B2 AlRu (Pm-3m) by DFT-PBEsol => N(E) within ~0.2 eV of EF 0.778 states/eV per atom, mean carrier speed at the Fermi energy 5.671 10⁵ m/s, direction-averaged ωp 7.867 eV, orientation-averaged ρλ product 5.535 10⁻¹⁶ Ω m²
GaInN2 (P4/mmm), external pressure of 20 GPa by PBEsol+D3(BJ) (remark: doubtful) => N(E) within ~0.2 eV of EF 0.068 states/eV per atom